Computed values

Q: What does r2SCAN+U give for V3O2(BO3) in P21212?
A: The CBM effective mass is 3.60 mₑ.

Q: What does r2SCAN meta-GGA give for monoclinic AlBBaO4 in Cm?
A: The CBM effective mass is 0.52 mₑ.

Q: What does r2SCAN+rVV10 give for InNb4Te4Se4 in R3m?
A: The CBM effective mass is 5.60 mₑ.

Task: estimate the r2SCAN+rVV10 result for monoclinic AlInSe2Te2Zn in C2.
Answer: CBM effective mass 0.21 mₑ

Task: estimate the r2SCAN meta-GGA result for KTi2V3O12 in R-3c.
Answer: CBM effective mass 1.50 mₑ

Task: estimate the r2SCAN+U+rVV10 result for orthorhombic BrClFe in Cmc2_1.
Answer: CBM effective mass 2.10 mₑ

Q: What does r2SCAN+rVV10 give for monoclinic Cl7CsSc2 in P2_1/m?
A: The CBM effective mass is 4.00 mₑ.

Task: estimate the r2SCAN meta-GGA result for K3B3O4(OH)4·2H2O in Cmc21.
Answer: CBM effective mass 0.62 mₑ

Q: What does r2SCAN+rVV10 give for monoclinic AcSe4Tl2Y in P2/m?
A: The CBM effective mass is 0.93 mₑ.

Task: estimate the r2SCAN+rVV10 result for Ba(OH)I·4H2O in P-1.
Answer: CBM effective mass 0.44 mₑ

Task: estimate the r2SCAN meta-GGA result for Cs2RbRhF6 in Fm-3m.
Answer: CBM effective mass 3.50 mₑ

Q: What does r2SCAN+rVV10 give for Cs3Sr2Br4Cl3 in Imm2?
A: The CBM effective mass is 0.41 mₑ.

Task: estimate the r2SCAN meta-GGA result for Cs2AlPu3O12 in R-3m.
Answer: CBM effective mass 4.80 mₑ

Task: estimate the r2SCAN+rVV10 result for half-Heusler BiLiMg.
Answer: CBM effective mass 0.09 mₑ

Q: What does r2SCAN meta-GGA give for monoclinic LiMo2O8Sb in C2/c?
A: The CBM effective mass is 3.20 mₑ.

Q: What does r2SCAN+rVV10 give for AgNpBr6 in C2/m?
A: The CBM effective mass is 5.60 mₑ.